DFT results

r²SCAN gives Ca2ZnIn3 (space group Cm) an average Bader charge of Ca of 1.36 e, an average Bader charge of Zn of -0.51 e and an average Bader charge of In of -0.73 e.
r²SCAN gives MgZr2Mn (space group P4/mmm) a plasma frequency ωp of 4.29 eV, an rms Fermi velocity ⟨v_F²⟩^(1/2) of 4.69 ×10⁵ m/s, a ρ·λ of 13.6 ×10⁻¹⁶ Ω m², a minimum unscreened plasma frequency of 3.50 eV, a plasma frequency along the direction where it is highest of 4.63 eV and a product of bulk resistivity and mean free path (ρ0λ) along the optimal axis of 11.9 ×10⁻¹⁶ Ω m².
r²SCAN gives CuP2O6 (space group C2/c) an energy offset ΔE to the next same-spin valence band of 0.56 eV.
r²SCAN predicts that NiRh4Pt5 (space group Pmmm) has an average Bader charge of Ni of 0.44 e, an average Bader charge of Rh of 0.19 e and an average Bader charge of Pt of -0.24 e.
r²SCAN gives Ca2PdAu3Al4 (space group P-4m2) an E_form of -0.7 eV atom⁻¹.
r²SCAN gives Li2LaTa2O7 (space group I4/mmm) a magnitude of the La quadrupole coupling constant of 3.74 MHz, a maximum lanthanum nuclear quadrupole resonance (NQR) frequency of 0.802 MHz, an electric field gradient Vzz at Ta of -5.08 ×10²¹ V/m², a quadrupole asymmetry parameter for tantalum of 0.00, a magnitude of the Ta quadrupole coupling constant of 389 MHz and a maximum tantalum nuclear quadrupole resonance (NQR) frequency of 83.4 MHz.
r²SCAN+SOC predicts that C10H8O5 (space group P-1) has an energy separation of the spin-split valence bands of 0.00 meV, an α (VB spin splitting) of 0.00 eV Å, a spin-orbit-induced spin splitting in the conduction band of 0.00 meV and a conduction band spin splitting parameter αc of 0.00 eV Å.
r²SCAN predicts that MgCu2Au2 (space group C2/m) has a N_3d(EF) of Cu in states/(eV·Cu atom) of 0.084 and a N_5d(EF) of Au in states/(eV·Au atom) of 0.062.